crystal  symmetry  system  method  remark  result
clean TiN(100)  -  N atom (bonded to 2 H and C, and to Ti of the surface) of intact adsorbed aniline, 0.86 nm⁻² coverage  r2SCAN ΔSCF on r2SCAN+rVV10 geometries  not checked against measurements  core-level N 1s binding-energy shift (relative to N bonded to 2 H and C in gaseous aniline, after adding the adsorbate-free surface's work function) -1.32 eV; initial-state part of the N 1s shift (relative to N bonded to 2 H and C in gaseous aniline, after adding the adsorbate-free surface's work function) 1.23 eV; final-state (screening) part of the N 1s shift (relative to N bonded to 2 H and C in gaseous aniline, after adding the adsorbate-free surface's work function) -2.55 eV
Si3N4/GaN (polar faces)  -  N atom (bonded to 3 Si at 1.64 to 1.80 Å; 2.9 Å from the defect's centre; 4.3 Å into the amorphous Si3N4 from the interface at the Ga face (0001) of GaN) at an N vacancy (charge +1; 5.1 Å into the amorphous Si3N4 from the interface at the Ga face (0001) of GaN) in a stack  HSE06 ΔSCF  atoms' shifts narrowly missed their lab check; one small model of the interface; includes a wider rearrangement of the stack; atoms move off their sites; includes this model's interface dipole; not converged with the cell's size  N 1s XPS chemical shift relative to the average binding energy inside defect-free GaN 0.78 eV
pseudomorphic Al0.25Ga0.75N on GaN(0001)  -  N atom (bonded to 1 Al at 1.90 Å and 3 Ga at 1.92 to 1.99 Å; 2.3 Å from the defect's centre; 6.2 Å into the Al0.25Ga0.75N from the interface at the Ga face (0001) of GaN) at interstitial H (charge -1; 4.8 Å into the Al0.25Ga0.75N from the interface at the Ga face (0001) of GaN) in a stack  PBEsol ΔSCF on HSE06 geometries  atoms' shifts narrowly missed their lab check; one small model of the interface; the alloy is an ordered stand-in  N 1s core-level shift relative to the same atom in the defect-free structure -0.53 eV; initial-state part of the defect-induced N 1s BE shift (same atom, with vs. without the defect) -0.48 eV; final-state component of the N 1s CLS vs. the same atom in the defect-free cell -0.05 eV
amorphous HfO2 between TiN(001) electrodes with 5.2 more O per nm²  -  N atom (bonded to 1 N at 1.34 Å and 3 Ti at 1.94 to 2.01 Å; 2.6 Å from the defect's centre; 0.3 Å into the electrode from the electrode's outer plane) at interstitial F (2.3 Å into the electrode from the electrode's outer plane) in a stack  r2SCAN ΔSCF  atoms' shifts narrowly missed their lab check; one small model of the interface; the stack has a lower, rebuilt form; includes a wider rearrangement of the stack; atoms move off their sites; a lower structure may be missing  N 1s core-level shift relative to the same atom in the defect-free structure 0.47 eV
Si  -  nitrogen–tin defect pair (N_i–Sn_Si), charge +1, atom: N with 3 Si at 1.71 to 1.76 Å, part of the defect  HSE06 ΔSCF on r2SCAN geometries  such values missed their lab check; one k-point can split like atoms by about 0.3 eV  N 1s BE shift referenced to the nitrogen-on-silicon defect with charge -1 0.58 eV
clean (0001) face of Al2O3 in the alpha phase  -  N atom (in C2H6N; bonded to 2 C, and to Al of the surface) of the adsorbed product of the step SiMe3(NMe2) → SiMe3* + NMe2*, 0.73 nm⁻² coverage  r2SCAN ΔSCF on r2SCAN+rVV10 geometries  not checked against measurements; the product may have lower forms  E_B(N 1s) − E_B(N 1s of N bonded to 2 C and one Si in SiMe3(NMe2) gas) -2.39 eV; initial-state N 1s binding-energy shift vs. N bound to 2 C and Si in gas-phase (dimethylamino)trimethylsilane (DMATMS) -1.54 eV; final-state (relaxation) part of the N 1s binding-energy shift vs N bound to 2 C and one Si in gaseous (dimethylamino)trimethylsilane -0.85 eV
pristine Ru(0001)  -  N atom (in C6H18HfN3; bonded to 2 C and Hf, and to Ru of the surface; one of 2 alike) of the adsorbed product of the step Hf(NMe2)4 → Hf(NMe2)3* + NMe2*, 0.99 nm⁻² coverage  PBEsol ΔSCF on r2SCAN+rVV10 geometries  not checked against measurements; the product may have lower forms  N 1s core-level shift relative to N bonded to 2 C and Hf in gas-phase Hf(NMe2)4 (adsorbate-free surface's work function added) 0.79 eV
bixbyite In2O3  Ia-3  nitrogen–aluminum defect pair (N_O–Al_In), charge +1, on the In site with 6 O at 2.13 to 2.23 Å, atom: N with 1 O at 1.60 Å, 1 Al at 1.93 Å and 2 In at 2.30 Å, part of the defect  r2SCAN ΔSCF  such values missed their lab check  N 1s BE shift referenced to the nitrogen-on-oxygen defect with charge -1 2.79 eV; initial-state contribution to the N 1s core-level shift relative to substitutional N on the O site in charge state -1 2.34 eV; final-state relaxation contribution to the N 1s BE shift (reference: N on the O sublattice at charge -1) 0.45 eV